At the r2SCAN level, PtBiAs (space group P213) shows a DOS at the Fermi level of 0.12 per eV per atom. At the r2SCAN level, In1 Ir5 Mg2 Si2 (space group No. 127) shows a DOS at the Fermi level of 0.29 per eV per atom. According to r2SCAN, Mg3 Ni8 Y1 (space group No. 160) has a DOS at the Fermi level of 1.01 per eV per atom. At the r2SCAN level, Mo4 Nb5 Ru1 (space group No. 123) shows a DOS at the Fermi level of 0.48 per eV per atom. At the r2SCAN level, Sc3Zn3In2 (space group Cmcm) shows a DOS at the Fermi level of 0.67 per eV per atom. At the r2SCAN level, B1 Co2 La1 P1 (space group No. 107) shows a DOS at the Fermi level of 0.70 per eV per atom. According to r2SCAN, Al1 Au2 Eu1 Si1 (space group No. 129) has a DOS at the Fermi level of 0.50 per eV per atom. At the r2SCAN level, In4 Pt2 Sr1 (space group No. 62) shows a DOS at the Fermi level of 0.40 per eV per atom. According to r2SCAN, Rh4 Si2 Zn1 (space group No. 123) has a DOS at the Fermi level of 0.31 per eV per atom. According to r2SCAN, Hf1 Rh5 Sc4 (space group No. 123) has a DOS at the Fermi level of 0.50 per eV per atom. At the r2SCAN level, Sn3 Sr2 Zn1 (space group No. 25) shows a DOS at the Fermi level of 0.39 per eV per atom. At the r2SCAN level, Cu2 Ge2 Pr1 (space group No. 139) shows a DOS at the Fermi level of 0.25 per eV per atom. At the r2SCAN level, Ag4 Ga3 In1 La2 (space group No. 115) shows a DOS at the Fermi level of 0.62 per eV per atom. According to r2SCAN, Ge1 La2 Si2 (space group No. 63) has a DOS at the Fermi level of 0.49 per eV per atom. At the r2SCAN+rVV10 level, Ca2 Ni1 Si1 (space group No. 160) shows a DOS at the Fermi level of 0.64 per eV per atom. At the r2SCAN level, Ag5 Rh1 Y6 (space group No. 65) shows a DOS at the Fermi level of 0.63 per eV per atom.